Computed values

Formula	Symmetry	Case	Functional	Remark	Result
pseudomorphic Ni/Pd(100)	-	2 monolayers	r2SCAN+rVV10	the slab's magnetism may be an artefact	work function 4.67 eV; shortest distance from the first layer to substrate Pd 2.59 Å; Bader charge per atom of the first layer 0.14 e; magnitude of the top layer's Hirshfeld spin moment per atom 0.90 μB; top layer's d-band centre relative to the Fermi level -1.60 eV
Al	Fm-3m	free-standing 0.23 nm thick (111) film, 1 atomic layer	RPBE on rescaled r2SCAN geometries	this method missed its lab check on elements' work functions	work function 4.26 eV
an adlayer of SiH3 on Cu(111)	-	0.9 nm² cell	rev-vdW-DF2	-	work function (4.4 per nm²) 4.91 eV; mean Bader charge per adsorbate (4.4 per nm²) -0.01 e; work function (5.5 per nm²) 4.90 eV; mean Bader charge per adsorbate (5.5 per nm²) 0.01 e; work function (6.7 per nm²) 4.82 eV; mean Bader charge per adsorbate (6.7 per nm²) 0.01 e
an adlayer of SiH on Si-terminated C49-TiSi2(021) (axes a < c < b)	-	1.36 nm² cell	rev-vdW-DF2	the surface itself rearranges	work function (11.1 per nm²) 4.58 eV; mean Bader charge per adsorbate (11.1 per nm²) -0.10 e
RuAl(110) slab, initially bare, with S surface coverage of 8.0 atoms per square nanometre	-	1.00 nm² cell	rev-vdW-DF2//r2SCAN+rVV10	r2SCAN+rVV10 missed its lab check on level shifts; r2SCAN+rVV10's magnetism here may be an artefact	work function 5.54 eV; change in work function from the unmodified surface 0.61 eV
AlCo	Pm-3m, cubic	free-standing (100) slab, 0.42 nm thick,, 3 atomic layers, both faces Al-terminated	RPBE on rescaled PBEsol geometries	this method missed its lab check on elements' work functions	work function 3.83 eV
atomic O adlayer on Si-terminated hexagonal MoSi2(10-11)	-	1.07 nm² cell	rev-vdW-DF2	the surface itself rearranges; at best metastable in rev-vdW-DF2; lies above a mixture of thinner and denser layers in rev-vdW-DF2; may be far too high, as forms that rebuild the surface were set aside	work function (16.9 per nm²) 5.87 eV; mean Bader charge per adsorbate (16.9 per nm²) -1.52 e
Al(CH3) adlayer on the Mo(110) surface	-	1.12 nm² cell	rev-vdW-DF2	-	work function (8.9 per nm²) 4.80 eV; mean Bader charge per adsorbate (8.9 per nm²) 0.48 e; work function (9.8 per nm²) 4.78 eV; mean Bader charge per adsorbate (9.8 per nm²) 0.47 e; work function (10.7 per nm²) 4.82 eV; mean Bader charge per adsorbate (10.7 per nm²) 0.48 e
adsorbed layer of F atoms on N/Ti-terminated TiN(100)	-	1.07 nm² cell	rev-vdW-DF2	the surface itself rearranges	work function (14.9 per nm²) 7.48 eV; mean Bader charge per adsorbate (14.9 per nm²) -0.58 e
an adlayer of SiH on Si-terminated Mo5Si3(110)	-	1.01 nm² cell	rev-vdW-DF2	-	work function (1.0 per nm²) 4.75 eV; mean Bader charge per adsorbate (1.0 per nm²) -0.05 e; work function (6.0 per nm²) 4.57 eV; mean Bader charge per adsorbate (6.0 per nm²) -0.01 e; work function (8.0 per nm²) 4.58 eV; mean Bader charge per adsorbate (8.0 per nm²) -0.01 e
pseudomorphic Ag/Rh(110)	-	2 monolayers	r2SCAN+rVV10	the slab's magnetism may be an artefact	work function 4.17 eV; shortest distance from the first layer to substrate Rh 2.80 Å; Bader charge per atom of the first layer 0.02 e; magnitude of the top layer's Hirshfeld spin moment per atom 0.00 μB; top layer's d-band centre relative to the Fermi level -4.31 eV
pseudomorphic Ag/Al(110)	-	3 monolayers	r2SCAN+rVV10	-	work function 4.30 eV; shortest distance from the first layer to substrate Al 2.76 Å; magnitude of the top layer's Hirshfeld spin moment per atom 0.00 μB; top layer's d-band centre relative to the Fermi level -4.29 eV
an adlayer of CH3C on Co(0001)	-	0.85 nm² cell	rev-vdW-DF2	a forced packing, past saturation	work function (11.8 per nm²) 3.12 eV; mean Bader charge per adsorbate (11.8 per nm²) -0.39 e; work function (12.9 per nm²) 2.97 eV; mean Bader charge per adsorbate (12.9 per nm²) -0.38 e
Ag	Fm-3m	free-standing 0.47 nm diameter [111] nanowire, 7 atoms per repeat	r2SCAN	this method missed its lab check on elements' work functions; magnetic here, unlike the bulk, perhaps spuriously	work function 4.46 eV
adsorbed layer of O atoms on Co/Si-terminated CoSi2(110)	-	1.21 nm² cell	rev-vdW-DF2	-	work function (0.8 per nm²) 5.20 eV; mean Bader charge per adsorbate (0.8 per nm²) -1.59 e; work function (2.5 per nm²) 5.40 eV; mean Bader charge per adsorbate (2.5 per nm²) -1.59 e; work function (4.9 per nm²) 5.53 eV; mean Bader charge per adsorbate (4.9 per nm²) -1.59 e
an adlayer of NH3 on Si-terminated HfSi(210) (axes b < c < a)	-	1.07 nm² cell	rev-vdW-DF2	-	work function (0.9 per nm²) 3.60 eV; mean Bader charge per adsorbate (0.9 per nm²) 0.05 e; work function (1.9 per nm²) 2.95 eV; mean Bader charge per adsorbate (1.9 per nm²) 0.02 e; work function (2.8 per nm²) 2.47 eV; mean Bader charge per adsorbate (2.8 per nm²) 0.00 e